Computed values

TiSn2S6 (R-3), 2D form, 2-layer-thick film
functional: MVS
remark: doubtful: the cells may differ in a second way, such as a distortion that only some of them made, so their differences needn't come from the stated change
IP: 7.4 eV

selenium monosulfide (P212121), N dopant on a S site (NS) (site 2 of 2), 1 of 16 replaced
functional: DD-r2SCANH
calculated widest DOS gap near the Fermi level EF: 1.671 eV
calculated HOMO-LUMO gap: 1.671 eV
total magnetic moment per cell: 1 μ_B
highest spin magnetic moment among all atomic sites: 0.376 μ_B

Ba2Sc2O5 (Cm)
functional: evGW@r2SCAN
calculated widest DOS gap near the Fermi level EF: 4.468 eV
calculated HOMO-LUMO gap: 4.468 eV

Zr2S (P-3m1)
functional: LDA
density of states within about 0.4 eV of the Fermi energy: 0.531 states/eV per atom

YTl2BiS4 (P2/m), Pb dopant on a Bi site (PbBi), 1 of 4 replaced
functional: HSE06
substitution energy: 0.7 eV

PdAu4Ag5 (P4/mmm), neutral Ag vacancy (VAg) (site 2 of 3), relative to the pure elements, supercell of 40 atoms
functional: SevenNet-0 (machine-learned potential)
E_form: 0.9 eV

LaNiSi2 (R-3m), (11-20) surface plane, 7.8 Å thin film
functional: AM05
calculated E_gap: 0.0 eV

Nb2Ni7 (C2/m)
functional: r2SCAN
lattice parameter a: 4.538 angstrom
unit-cell parameter b: 7.999 angstrom
cell length c: 6.170 angstrom
angle between the a and c axes of the conventional cell: 107.2 degrees

AuIn, film with its surfaces parallel to the (001) planes, thickness t ≈ 13 Å
functional: LDA
remark: doubtful
density of states within about 0.2 eV of the Fermi energy: 0.365 states/eV per atom

Nb2B3 (Cmcm), (001) surface plane, 7.8 Å thin film
functional: r2SCAN
density of states within about 0.2 eV of the Fermi energy: 0.264 states/eV per atom

Na3Ca2BiO6 (Fddd), (001) surface plane, 5.0 Å thin film
functional: r2SCAN
electron affinity: 2.1 eV

Hf4IrRh3As4 (P-43m)
functional: r2SCAN
formation energy: -1.1 eV atom⁻¹

Nb2V3Fe (R-3m), Mn dopant on a Fe site (Mn(Fe)), 1 of 4 replaced
functional: HSE06
density of states within about 0.4 eV of the Fermi energy: 0.449 states/eV per atom

Si2CGe (Cmm2), neutral C vacancy (site 2 of 2), 32-atom cell, from the pure elements
functional: PET-OMat-S (machine-learned potential)
E_form: 1.5 eV

MnCoGe (P63/mmc), (10-10) surface plane, 3.5 Å thin film
functional: LDA
net magnetization: 1.3 μB/atom

Ag2Cu5Al5 (P3m1), Ga dopant on an Al site (GaAl) (site 4 of 5), doped with 20% gallium
functional: WC
density of states within about 0.4 eV of the Fermi energy: 0.308 states/eV per atom

ordered Rb2S0.5Se0.5 (P4/mmm), (101) surface plane, 9.0 Å thin film
functional: HSE06
average nearest-neighbor distance ⟨dNN⟩: 3.394 angstrom
film thickness (nucleus to nucleus): 6.875 angstrom
minimum nearest-neighbour distance: 3.362 angstrom

LaGa4Al (Cmcm)
functional: r2SCAN
lattice parameter a: 4.504 angstrom
unit-cell parameter b: 16.52 angstrom
cell length c: 6.523 angstrom
density: 6.086 g cm⁻³
average nearest-neighbor distance ⟨dNN⟩: 2.682 angstrom
minimum nearest-neighbour distance: 2.529 angstrom

BaCuBiSe3 (P-1), Co substituting for Cu, 1 in 6
functional: PBEsol
substitution energy: 1.1 eV

ZrTi2In5 (I4/mmm), (100) surface, 10.6 Å film
functional: LDA
calculated E_gap: 0.0 eV

magnesium aluminate (I41/amd), Se dopant on a Mg site (SeMg), 1 of 4 replaced
functional: PBEsol
substitution energy: 7.7 eV

HfTiSiGeO8 (Imm2)
functional: LDA
directionally averaged hole effective mass (harmonic mean): 1.655 m₀

Nb2TiMoC4 (I-4m2), (100) surface plane, 4.4 Å thin film
functional: HSE06
calculated E_gap: 0.0 eV

Cu2Al (P-3m1), (10-10) surface plane, 7.1 Å thin film
functional: PBEsol
remark: doubtful: the cells may differ in a second way, such as a distortion that only some of them made, so their differences needn't come from the stated change
surface energy: 1.6 J/m²

In4AlN3P2 (R3m), (11-20) surface, 5.5 Å film
functional: HSE06
IP: 5.4 eV

BaPtBi (P63/mmc), (11-20) surface plane, 7.0 Å thin film
functional: r2SCAN
calculated E_gap: 0.0 eV

LiNiH3 (Pm-3m), F dopant on a H site (FH), 1 of 24 replaced
functional: HSE06
remark: doubtful: it includes the strain energy of another functional's geometry
substitution energy: -2.2 eV

Co4PdSe8 (I-4m2), neutral Co vacancy (VCo), relative to the pure elements, supercell of 26 atoms
functional: PBEsol
E_form: 2.1 eV

Nb5Cr4Fe (P4/mmm), (101) surface plane, 6.0 Å thin film
functional: r2SCAN
net magnetization: 0.9 μB/atom

CaHf3N4 (P63/mmc)
functional: HSE12s
density of states within about 0.4 eV of the Fermi energy: 0.201 states/eV per atom

Rh8Sn (I4/mmm), (001) surface plane, 5.8 Å thin film
functional: HSEsol
calculated E_gap: 0.0 eV

NbGe2 (P6422)
functional: r2SCAN
density of states within about 0.4 eV of the Fermi energy: 0.333 states/eV per atom